DFT results

Task: estimate the GGA-PBEsol result for migration of the nickel interstitial in zircon-type ZrSiO4 (path: the lowest for long-range travel along one line, charge +2) (remark: the supercell may bias an open shell's anisotropy; not checked against measurements).
Answer: slope of the migration barrier with tensile biaxial strain in the (001) plane -77 meV/% and slope of the migration barrier with tensile strain under uniaxial stress along [100] -36 meV/%